1. Ba3HfZrTiO9 [P3m1], (0001) biaxial strain, ε = +1%: r²SCAN lowest optical phonon frequency at Γ (imaginary shown as negative) 87.55 cm⁻¹
2. Rh4As4Te3S [Cm], in the Rh4As4Se3S lattice: r²SCAN lowest optical phonon frequency at Γ (imaginary shown as negative) 112.8 cm⁻¹